Crystal & Method & Remark & Result \\
\hline
amorphous Ge32Sb27Te41 & r2SCAN+rVV10 & a learned potential made the glass; this method failed its lab check; its conductivities tend to be low & Allen-Feldman thermal conductivity (100 K) 0.144 W/(m K); Allen-Feldman thermal conductivity (150 K) 0.149 W/(m K); Allen-Feldman thermal conductivity (200 K) 0.152 W/(m K); Allen-Feldman thermal conductivity (250 K) 0.153 W/(m K); Allen-Feldman thermal conductivity (400 K) 0.154 W/(m K); Allen-Feldman thermal conductivity (500 K) 0.154 W/(m K) \\
non-crystalline Si–Ca–O–N (25.2 at.% Si, 15.5 at.% Ca, 46.3 at.% O and 13.1 at.% N) & r2SCAN+rVV10 & a learned potential made the glass; this method failed its lab check; its conductivities tend to be low & Allen-Feldman thermal conductivity (600 K) 1.02 W/(m K) \\
amorphous B42Si30N21H7 at 2.657 g/cm³ & r2SCAN+rVV10 & a learned potential made the glass; this method failed its lab check; its conductivities tend to be low & Allen-Feldman thermal conductivity (600 K) 1.27 W/(m K) \\
non-crystalline GeTeSe (atomic ratio Ge:Te:Se = 49:33:18) & r2SCAN+rVV10 & a learned potential made the glass; this method failed its lab check; its conductivities tend to be low & Allen-Feldman thermal conductivity (600 K) 0.183 W/(m K) \\
non-crystalline Sn–In–W–Zn–O (17.4 at.% Sn, 6.7 at.% In, 6 at.% W, 3.4 at.% Zn and 66.4 at.% O) & r2SCAN+rVV10 & a learned potential made the glass; this method failed its lab check; its conductivities tend to be low & Allen-Feldman thermal conductivity (100 K) 0.384 W/(m K); Allen-Feldman thermal conductivity (150 K) 0.501 W/(m K); Allen-Feldman thermal conductivity (200 K) 0.580 W/(m K); Allen-Feldman thermal conductivity (250 K) 0.636 W/(m K); Allen-Feldman thermal conductivity (400 K) 0.725 W/(m K); Allen-Feldman thermal conductivity (500 K) 0.753 W/(m K) \\
non-crystalline Si–Mg–O–N (26.1 at.% Si, 15.3 at.% Mg, 41 at.% O and 17.6 at.% N) & r2SCAN+rVV10 & a learned potential made the glass; this method failed its lab check; its conductivities tend to be low & Allen-Feldman thermal conductivity (600 K) 1.35 W/(m K) \\
an amorphous solid of 80.5% In2O3, 16.5% SnO2, 3.1% ZnO by moles & r2SCAN+rVV10 & a learned potential made the glass; this method failed its lab check; its conductivities tend to be low & Allen-Feldman thermal conductivity (100 K) 0.456 W/(m K); Allen-Feldman thermal conductivity (150 K) 0.600 W/(m K); Allen-Feldman thermal conductivity (200 K) 0.699 W/(m K); Allen-Feldman thermal conductivity (250 K) 0.767 W/(m K); Allen-Feldman thermal conductivity (400 K) 0.869 W/(m K); Allen-Feldman thermal conductivity (500 K) 0.898 W/(m K) \\
amorphous Al70P30 oxide & r2SCAN+rVV10 & a learned potential made the glass; this method failed its lab check; its conductivities tend to be low & Allen-Feldman thermal conductivity (100 K) 0.450 W/(m K); Allen-Feldman thermal conductivity (150 K) 0.669 W/(m K); Allen-Feldman thermal conductivity (200 K) 0.834 W/(m K); Allen-Feldman thermal conductivity (250 K) 0.955 W/(m K); Allen-Feldman thermal conductivity (400 K) 1.16 W/(m K); Allen-Feldman thermal conductivity (500 K) 1.23 W/(m K) \\
non-crystalline SbSe (atomic ratio Sb:Se = 42:58) & r2SCAN+rVV10 & a learned potential made the glass; this method failed its lab check; its conductivities tend to be low & Allen-Feldman thermal conductivity (100 K) 0.160 W/(m K); Allen-Feldman thermal conductivity (150 K) 0.171 W/(m K); Allen-Feldman thermal conductivity (200 K) 0.176 W/(m K); Allen-Feldman thermal conductivity (250 K) 0.178 W/(m K); Allen-Feldman thermal conductivity (400 K) 0.181 W/(m K); Allen-Feldman thermal conductivity (500 K) 0.182 W/(m K) \\
amorphous Si58Ca42 oxide & r2SCAN+rVV10 & a learned potential made the glass; this method failed its lab check; its conductivities tend to be low & Allen-Feldman thermal conductivity (600 K) 0.973 W/(m K) \\
amorphous La56Hf44 oxynitride with 13% N & r2SCAN+rVV10 & a learned potential made the glass; this method failed its lab check; its conductivities tend to be low & Allen-Feldman thermal conductivity (600 K) 0.821 W/(m K) \\
non-crystalline Si–Al–B–O (27.9 at.% Si, 4.1 at.% Al, 2.4 at.% B and 65.6 at.% O) & r2SCAN+rVV10 & a learned potential made the glass; the cells have voids; this method failed its lab check; its conductivities tend to be low & Allen-Feldman thermal conductivity (100 K) 0.446 W/(m K); Allen-Feldman thermal conductivity (150 K) 0.618 W/(m K); Allen-Feldman thermal conductivity (200 K) 0.738 W/(m K); Allen-Feldman thermal conductivity (250 K) 0.825 W/(m K); Allen-Feldman thermal conductivity (400 K) 0.983 W/(m K); Allen-Feldman thermal conductivity (500 K) 1.04 W/(m K) \\